An O atom (bonded to 2 Ga and 2 Zn; 3.75 Å from the defect) at interstitial H (charge -1; as a hydroxyl; nearest metals Zn at 2.4 Å, Zn at 2.5 Å, Ga at 2.6 Å, Zn at 2.7 Å and Ga at 3.2 Å) in amorphous Ga-Zn mixed oxide with a molar Ga-to-Zn ratio of 1:2 was studied in r2SCAN (remark: such values missed their lab check; a learned potential made the glass; the structure isn't a minimum in HSE06; metals trap two of the electrons, and in HSE06 such forms are almost never as stable as charge +1; includes a lasting rearrangement of the glass), where its ¹⁷O quadrupole coupling C_Q (eQV_zz/h) equals -3.07 MHz and its EFG tensor asymmetry equals 0.80.
Within PBEsol on r2SCAN geometries, the recoil ejection of S from the surface of pristine Cu(110) after an uptake of 16.7 S atoms nm⁻² (T = 0 K, cell area A = 0.72 nm², outward recoil ⊥ surface, outermost S bound to 4 substrate Cu atoms) (remark: the same calculation in r2SCAN missed its lab check on differences between elements' cohesive energies) is found to have a frozen-geometry removal energy E_rem of neutral S of 5.55 eV.
Within PBEsol, diffusion of Ru along the fcc Rh Σ5 (310)[001] symmetric tilt GB (remark: the same calculation in r2SCAN missed its lab check) is found to have an energy of substitutional Ru above the most favourable Ru configuration there of 0.00 eV, an E(Ru_Rh + V_Rh pair) − E(most stable Ru state there) of 1.55 eV and an energy difference between the Ru interstitial or interstitialcy and the most stable state of Ru there of 1.22 eV.
the reaction of Si(OSiH3)(SiH3)2-H with water, assisted by H3PO4, in aqueous solution that breaks the Si-H bond (a cluster representing silicon's native oxide) (associative pathway, 3 additional explicit waters, etchant concentration 1 mol/L) was studied in LC-ωPBE-D3(BJ)/SMD//B3LYP-D4 (remark: this method missed its lab check; in ωB97M-V/SMD it lies below a neighboring minimum, so is no barrier from that side), where its Gibbs energy ΔG at 25 °C of transition state 2 (2 hydrogen transfers) referenced to infinitely separated reactants equals 82.9 kJ mol⁻¹.
Within harmonic transition-state theory on rev-vdW-DF2, IrF6* → IrF5* + F* on Ir(211) precovered with 3.7 B/nm² (periodic surface cell of 1.09 square nanometres) (remark: this method missed its lab check on clean surfaces' barriers; may be too fast, as any rise to the separated fragments isn't counted; further bonds break past the saddle) is found to have a decadic logarithm of the forward rate coefficient in s⁻¹ at 200 °C of 12.2, a decadic logarithm of the forward rate coefficient in s⁻¹ at 300 °C of 12.4, a decadic logarithm of the forward rate coefficient in s⁻¹ at 400 °C of 12.6 and a log10 of the reactive uptake coefficient per gas-surface collision at T = 300 °C of 0.0.
Within RPBE//r2SCAN+rVV10, the reaction O-Co(EtCp)* + H2O → O-Co(OH)* + EtCpH (co-reactant's ligand exchange; following O-H* + Co(EtCp)2 → O-Co(EtCp)* + EtCpH; the grafted Co is bonded to one O and one OH of the surface) on hydroxylated α-cristobalite SiO2(101) with 4.9 single silanols per nm² (1.63 nm² simulation cell) (remark: not checked against measurements) is found to have a reaction energy from separated reactants to separated products of 0.25 eV, a ΔE_rxn from the separated reactants to the adsorbed products, prior to desorption of -0.16 eV and a desorption energy of the gaseous product of 0.42 eV.
Si dangling bond with mixed Ge/O/Si backbonding near the interface of a HfO2/SiO2 stack on Si0.5Ge0.5(001) pseudomorphic to Si (0.7 Å into the Si0.5Ge0.5 from interface 1, the upper (001) face of Si0.5Ge0.5 against SiO2, total charge +1, reaction: Si-H → bare Si + H in a nearby bond) was studied in r2SCAN + harmonic transition-state theory (remark: one path at one site in one model; only H's modes are counted; no tunnelling; the same calculation in HSE06 missed its lab check), where its KIE (k_H/k_D) of the reverse reaction at 125 °C equals 1.8 and its KIE (k_H/k_D) of the reverse reaction at 400 °C equals 1.5.
Within B2GP-PLYP-D3(BJ)//ωB97X-D3(BJ), the gas-phase dissociative ionization e⁻ + W(CO)5(SMe2) → W(CO)5 + Me2S⁺ + 2 e⁻ (remark: not checked against measurements) is found to have an E_th (thermochemical, 0 K) of 10.35 eV.
the reaction Co(acac)3* → Co(CH3C(O)CHC(CH2)O)(acac)2* + H* on Co/Si-terminated CoSi(100) precovered with 5.1 Cl per nm² (1.56 nm² cell, acac: acetylacetonate) was studied in harmonic transition-state theory on optB88-vdW//rev-vdW-DF2 (remark: the same calculation in rev-vdW-DF2 missed its lab check on clean surfaces' barriers; may be too fast, as any rise to the separated fragments isn't counted), where its decadic logarithm of the forward rate coefficient in s⁻¹ at 200 °C equals -8.7, its decadic logarithm of the forward rate coefficient in s⁻¹ at 300 °C equals -5.8, its decadic logarithm of the forward rate coefficient in s⁻¹ at 400 °C equals -3.7 and its log10(reaction probability per collision from the gas) at 300 °C, site blocking by the layer ignored equals -16.9.
Within r2SCAN, a Zn atom (bonded to 5 O; 2.85 Å from the defect) at interstitial H (charge +1; as a hydroxyl; nearest metals In at 2.3 Å, In at 2.5 Å, In at 2.6 Å, Zn at 2.7 Å and In at 2.8 Å) in amorphous 3:2:1 indium-gallium-zinc oxide (remark: not checked against measurements; a learned potential made the glass; without the cell's charged background, about 0.2 eV higher per unit of positive charge; with the core hole its sign may differ) is found to have an initial-state Zn 1s core-level shift (CLS) from the mean Zn binding energy in the defect-free film of 0.18 eV and a ΔE_B(Zn 1s, initial state) with respect to the same site in the defect-free cell of 0.27 eV.
Within binary-encounter-Bethe (BEB) theory on G0W0 levels//ωB97X-D3(BJ), gaseous NsBu2 (name: di-sec-butylaminyl radical) (remark: not checked against measurements) is found to have an incident electron energy at maximum ionization cross section of 74 eV.
the reaction of HF with SiF3–OSi(OH)3 (model compound for SiO2) that cleaves the Si–O linkage in aqueous solution (associative pathway, 2 additional explicit waters, etchant concentration 1 mol/L) was studied in DLPNO-CCSD(T)/CBS//B3LYP-D4 plus ωB97M-V/SMD solvation (remark: this method missed its lab check; the change with temperature is unreliable), where its log10 of the Eyring rate constant per bond (s⁻¹) at 80 °C and 1 M etchant equals 3.6.
Within r2SCAN on HSE06 geometries, P on Ge's site next to Sb on Si's site in zinc-blende SiGe (F-43m) (an ordered alloy, charge +1, spin 1/2, about C3v symmetry, nucleus: Ge with 3 Si at 2.38 to 2.39 Å and 1 Sb at 2.61 Å, 4.43 Å from the atom with the most spin, mean of 3 alike) is found to have a ∫(ρ↑ − ρ↓) dV over the atom's Voronoi cell of 0.041 electrons.
Ta at the coincidence interface of Mo(110) with Si-terminated 3C-SiC(111) (one solute atom per 0.84 nm², matched at 6:5 surface cells, rotated by 19.5°, SiC strained by 2.3% and 0.2%) was studied in RPBE (remark: the same calculation in r2SCAN missed its lab check; an idealized interface, with no sites tried inside the SiC; includes a transfer of charge that parted faces wouldn't have), where its Rice-Wang strengthening energy per solute atom (positive = strengthening, negative = embrittling), solute remaining on the SiC surface equals 1.79 eV.
Within PBEsol ΔSCF on r2SCAN+rVV10 geometries, a C atom (in C8H25HfN4; bonded to 3 H and N; one of 8 alike) of reacted Hf(NMe2)4 (turned into C8H25HfN4 (with H from the slab, on F)) on GaN(10-10), with one F on each top Ga and one H on each top N (areal coverage of 1.01 per square nanometer) (remark: not checked against measurements; other products may be lower) is found to have a C 1s core-level shift (CLS) vs. C bonded to 3 H and N in gas-phase TDMAH, averaged over 8 such atoms of 0.38 eV.
Within RPBE-D3(0) on r2SCAN+rVV10 geometries, one Si atom on free-standing graphene with a single C vacancy whose 3 rim atoms are replaced by N (translocation transition state) is found to have a total magnetic moment of 0.93 Bohr magnetons.